HISS predicts that Pt substituting for Ta in TaS2 [R-3m] (25% Pt) has a density of states N(E) averaged over approximately E_F ± 0.4 eV of 0.313 states/eV per atom. HISS gives FeNi3 [Fmmm] a density of states N(E) averaged over approximately E_F ± 0.4 eV of 0.193 states/eV per atom, an electron spin polarization in an energy window around E_F of 7.37 % and a maximum local spin moment of 3.542 μ_B. Experimentally, FeNi3 (Pm-3m) has an ordered moment of 3 μB (for Fe, ordered alloy, approximate value, neutron scattering). AM05 predicts that ScZr3O [Pm-3m] has a density of states N(E) averaged over approximately E_F ± 0.4 eV of 0.967 states/eV per atom. MS1 predicts that Ir substituting for Pt (site 2 of 2) in Ti2MnFePt2Ga2 [P-4m2] (1 in 8) has a density of states N(E) averaged over approximately E_F ± 0.4 eV of 0.641 states/eV per atom, an electron spin polarization in an energy window around E_F of -14.89 %, a net spin magnetisation per cell of 18.67 μ_B and a maximum local spin moment of 3.822 μ_B. r2SCAN gives a bismuth-for-antimony substitution (Bi_Sb) in enargite-type Cu3SbS4 (on 1 of 4 sublattice sites) a density of states N(E) averaged over approximately E_F ± 0.4 eV of 0.391 states/eV per atom. PBEsol predicts that neutral antisite nickel on the tin sublattice (Ni_Sn) in HfRhNiSn [F-43m] (32 atoms per supercell) has a density of states N(E) averaged over approximately E_F ± 0.4 eV of 0.724 states/eV per atom. r2SCAN predicts that ScMnCo2C [P2/m] has a density of states N(E) averaged over approximately E_F ± 0.4 eV of 0.647 states/eV per atom, an electron spin polarization in an energy window around E_F of -6.90 % and a maximum local spin moment of 2.209 μ_B. optPBE-vdW predicts that a chlorine-for-carbon substitution (Cl_C) (site 1 of 2) in Ta4AlC3 MAX phase (4.17% Cl doping) has a density of states N(E) averaged over approximately E_F ± 0.4 eV of 0.330 states/eV per atom. HSE06 gives a tungsten-for-tantalum substitution (W_Ta) in Ta2Nb2Mn [I4/mmm] (on 1 of 10 sublattice sites) a density of states N(E) averaged over approximately E_F ± 0.4 eV of 0.660 states/eV per atom. r2SCAN gives neutral antisite zinc on the scandium sublattice (Zn_Sc) in MgScCuZn [F-43m] (32 atoms per supercell) a density of states N(E) averaged over approximately E_F ± 0.4 eV of 0.501 states/eV per atom. optB88-vdW gives Hf4CuGa [P4/mcc] a density of states N(E) averaged over approximately E_F ± 0.4 eV of 1.094 states/eV per atom. r2SCAN predicts that a neutral Au vacancy in Y4AuAsSe2 [P2/m] (32-atom cell) has a density of states N(E) averaged over approximately E_F ± 0.4 eV of 0.508 states/eV per atom. r2SCAN predicts that an indium-for-sodium substitution (In_Na) in LiNa2F4 [Fd-3m] (12.5% In doping) has a density of states N(E) averaged over approximately E_F ± 0.4 eV of 1.182 states/eV per atom. HSE12s gives a calcium-for-zirconium substitution (Ca_Zr) (6-fold site) in Zr3AlC2 MAX phase (on 1 of 18 sublattice sites) a density of states N(E) averaged over approximately E_F ± 0.4 eV of 0.243 states/eV per atom. HSE06 gives YScMn2CSi2 [Cm] a density of states N(E) averaged over approximately E_F ± 0.4 eV of 0.438 states/eV per atom, an electron spin polarization in an energy window around E_F of 13.18 % and a maximum local spin moment of 2.683 μ_B. r2SCAN-L predicts that HfZrPt2Pd4 [P4/mmm] has a density of states N(E) averaged over approximately E_F ± 0.4 eV of 0.499 states/eV per atom. r2SCAN+rVV10 gives a neutral vacancy on the oxygen sublattice (V_O) (site 1 of 2) in Sc2IrO6 [P42/mnm] (36 atoms per supercell) a density of states N(E) averaged over approximately E_F ± 0.4 eV of 0.598 states/eV per atom. r2SCAN gives a rhodium-for-ruthenium substitution (Rh_Ru) (site 1 of 2) in RuCu3O6 [R-3] (on 1 of 4 sublattice sites) (remark: doubtful: the average over energy may be far from the value at the Fermi level itself, and can even change the other way) a density of states N(E) averaged over approximately E_F ± 0.4 eV of 0.396 states/eV per atom. PBEsol gives Eu2SO6 [C2/c] a density of states N(E) averaged over approximately E_F ± 0.4 eV of 1.359 states/eV per atom, an electron spin polarization in an energy window around E_F of 100 % and a maximum local spin moment of 6.080 μ_B. HSE06 predicts that an indium-for-silicon substitution (In_Si) (site 3 of 5) in Ta3Si5C8 [Pm] (on 1 of 10 sublattice sites) has a density of states N(E) averaged over approximately E_F ± 0.4 eV of 0.271 states/eV per atom. r2SCAN gives Ca2MnPt4Ga3 [P-4m2] a density of states N(E) averaged over approximately E_F ± 0.4 eV of 0.379 states/eV per atom, an electron spin polarization in an energy window around E_F of -3.88 % and a maximum local spin moment of 4.132 μ_B. r2SCAN gives a lithium-for-platinum substitution (Li_Pt) in Pt2Al3 [P-3m1] (on 1 of 12 sublattice sites) a density of states N(E) averaged over approximately E_F ± 0.4 eV of 0.190 states/eV per atom. BEEF-vdW predicts that Co substituting for Ru in Ru2PtGa3 [P4/mmm] (1 in 8) has a density of states N(E) averaged over approximately E_F ± 0.4 eV of 0.415 states/eV per atom. LDA gives W6PtAl [Pm-3] a density of states N(E) averaged over approximately E_F ± 0.4 eV of 0.507 states/eV per atom.